DFT results

Compound & Space group & System & Theory & Remark & Result \\
\hline
monoclinic OsHBr2Cl4 & C2/m, No. 12 & under biaxial strain of -3% in the (100) plane & rev-vdW-DF2 & - & max. atomic spin moment m_s 1.822 μ_B; E_strained − E_unstrained 5.931 meV atom⁻¹; average in-plane stress (tensile positive) -1.273 GPa \\
tetragonal Sc5RhPd4 & P4/mmm, No. 123 & - & PBEsol & - & ΔH_f -0.9 eV atom⁻¹ \\
AgSO4 & I-4 & - & revTPSS & doubtful: a missing or small moment may come from starting with too little spin, or none & density of electronic states g(E) within roughly 0.2 eV on either side of the Fermi level 0.614 states/eV per atom \\
tetragonal Na2TlSbO4 & I-42m, No. 121 & - & MS1 & - & mean atomic volume 17 Å3/atom \\
monoclinic C5H5NO3S & P21/c, No. 14 & external pressure of 4 GPa & vdW-DF-C09 & doubtful & directional harmonic mean hole mass ⟨1/m_h*⟩⁻¹ 6.914 m0 \\
tetragonal CuCo2Al3 & I4/mmm, No. 139 & strained +4.5% in shear between [100] and [001] & rev-vdW-DF2 & - & density of electronic states g(E) within roughly 0.4 eV on either side of the Fermi level 0.504 states/eV per atom \\
Pt3Ni3Cd2 & Pmmm & spins ferromagnetic & PBEsol & - & mean atomic volume 14 Å3/atom \\
NaGaCl3Br & Cm & Cm order with 50% unlike pairs & r2SCAN & doubtful: a label or description may not fit the structure that was computed & configurational energy (P1 ordering taken as zero) 0.065 meV atom⁻¹ \\